[r2SCAN meta-GGA] InGaZnO₄ quenched into the amorphous state at 3 K ps⁻¹, O atom (bonded to 2 In, 1 Ga and 1 Zn; 3.63 Å from the defect) at an O vacancy (charge 0; the missing O was bonded to 1 In, 1 Ga and 2 Zn; nearest metals In at 1.5 Å, Ga at 1.8 Å, Zn at 2.2 Å, Zn at 2.7 Å and Ga at 3.5 Å) (remark: not checked against measurements; a learned potential made the glass; includes a lasting rearrangement of the glass; with the core hole its sign may differ): initial-state O 1s binding-energy shift (relative to its element's mean in the defect-free film) = -0.23 eV, initial-state O 1s binding-energy shift (relative to the same atom without the defect) = -0.01 eV